Calculated properties

BF3 adsorbate on Ru(0001) by optB88-vdW//rev-vdW-DF2 (remark: the same calculation in rev-vdW-DF2 missed its lab check) → energy of adsorption (negative = exothermic) -0.27 eV, ΔE_f (vs. HF(g), BH3(g), H2(g)) -4.50 eV
AlMe2Cl adsorbed on hydroxylated hexagonal La2O3(0001), with 10.0 OH per nm², coverage 0.83 per nm², intact by rev-vdW-DF2//r2SCAN+rVV10 (remark: not checked against measurements; one of several forms of this termination; counts from the monomer, though the vapour can be largely dimers; the surface is metastable, as it has a lower form) → adsorption energy, defined as E(adsorbate/surface) − E(surface) − E(free adsorbate) -2.51 eV
adsorbed SiCl3OH on Si-terminated tetragonal MoSi2(112) by r2SCAN+rVV10//rev-vdW-DF2 (remark: the same calculation in rev-vdW-DF2 missed its lab check) → energy of adsorption (negative = exothermic) -0.59 eV, energy of formation from H2O(g), SiH4(g), HCl(g) and H2(g) -4.08 eV
HBr/Si(100)-(2×1) with OH and H on opposite ends of each dimer and every OH on the same side of the row, coverage 0.85 × 10¹⁴ cm⁻², molecular state by RPBE-D3//r2SCAN+rVV10 (remark: not checked against measurements; at best metastable, as a reacted form is lower in r2SCAN+rVV10) → adsorption energy, defined as E(adsorbate/surface) − E(surface) − E(free adsorbate) -0.42 eV
NH2 adsorbed on Mo(110), with half a layer of O in threefold hollows (2×1), coverage 0.89 per nm², intact by RPA@PBEsol//r2SCAN+rVV10 (remark: not checked against measurements) → adsorption energy, defined as E(adsorbate/surface) − E(surface) − E(free adsorbate) -3.32 eV
Hf(OiPr)4 adsorbed on dried amorphous SiO2, with strained, exposed Si and 1.4 free OH per nm², coverage 0.34 × 10¹⁴ cm⁻², molecular state by RPBE-D3//r2SCAN+rVV10 (remark: the same calculation in r2SCAN+rVV10 missed its lab check; one small patch, and a learned potential made the glass; counts from the monomer, though the vapour can be largely dimers; the surface is metastable, as it has a lower form; at best metastable, as a reacted form is lower in r2SCAN+rVV10) → adsorption energy, defined as E(adsorbate/surface) − E(surface) − E(free adsorbate) -2.83 eV
MoO2Cl2 adsorbed on a bare AlN(10-10) slab, coverage 1.08 × 10¹⁴ cm⁻², molecular state by rev-vdW-DF2//r2SCAN+rVV10 (remark: not checked against measurements; partly dissociated, with a bond stretched by over 18%; at best metastable, as a reacted form is lower in r2SCAN+rVV10) → adsorption energy, defined as E(adsorbate/surface) − E(surface) − E(free adsorbate) -4.11 eV
H2 adsorbed on Rh(111) precovered with 4.0 Cl per nm², 1.01 nm² cell by r2SCAN+rVV10//rev-vdW-DF2 (remark: the same calculation in rev-vdW-DF2 missed its lab check on clean surfaces; the slab's lower magnetic state isn't used) → energy of adsorption (negative = exothermic) -0.52 eV
PhEt adsorbed on bare Cu(111), coverage 0.67 × 10¹⁴ cm⁻², molecular state by r2SCAN+rVV10 (remark: this method missed its lab check) → adsorption energy, defined as E(adsorbate/surface) − E(surface) − E(free adsorbate) -1.05 eV
MeOH adsorbed on fluorinated bixbyite Y2O3(111), with 3.1 bridging F per nm², coverage 0.52 × 10¹⁴ cm⁻², molecular state by RPBE-D3//r2SCAN+rVV10 (remark: not checked against measurements) → adsorption energy, defined as E(adsorbate/surface) − E(surface) − E(free adsorbate) -1.03 eV
MoBr4/β-Mo2N(001) (mixed Mo/N termination) by optB88-vdW//rev-vdW-DF2 (remark: the same calculation in rev-vdW-DF2 missed its lab check) → energy of adsorption (negative = exothermic) -6.20 eV, reaction energy of formation from solid molybdenum, gaseous HBr and gaseous H2 -7.37 eV
Ni(acac)2 adsorbed on bare NiSi(010), in the setting Pnma, whose b is the shortest axis, coverage 0.44 × 10¹⁴ cm⁻², molecular state by r2SCAN+rVV10 (remark: not checked against measurements; the thin slab distorts; the surface is metastable, as it has a lower form) → adsorption energy, defined as E(adsorbate/surface) − E(surface) − E(free adsorbate) -3.39 eV
SF6 adsorbed on Ir(111), with a quarter layer of O in fcc hollows (2×2), coverage 0.98 per nm², intact by r2SCAN+rVV10 (remark: not checked against measurements) → adsorption energy, defined as E(adsorbate/surface) − E(surface) − E(free adsorbate) -0.36 eV
H2Se/Ge(100)-p(2×2), clean surface with buckled dimers, coverage 0.78 × 10¹⁴ cm⁻², molecular state by rev-vdW-DF2//r2SCAN+rVV10 (remark: the same calculation in r2SCAN+rVV10 missed its lab check; at best metastable, as a reacted form is lower in r2SCAN+rVV10) → adsorption energy, defined as E(adsorbate/surface) − E(surface) − E(free adsorbate) -0.74 eV
AlH2(acac) adsorbed on Al/Ni-terminated NiAl(110), acac: acetylacetonate by r2SCAN+rVV10//rev-vdW-DF2 (remark: the same calculation in rev-vdW-DF2 missed its lab check) → energy of adsorption (negative = exothermic) -2.39 eV, formation energy referenced to solid Al and gas-phase CH4, H2O and H2 2.53 eV
SiHCl3 adsorbate on Ni(111) by RPBE//rev-vdW-DF2 (remark: the same calculation in rev-vdW-DF2 missed its lab check; some starts fell apart, so it may be short-lived) → energy of adsorption (negative = exothermic) 0.34 eV, ΔE_f (vs. HCl(g), SiH4(g), H2(g)) -1.80 eV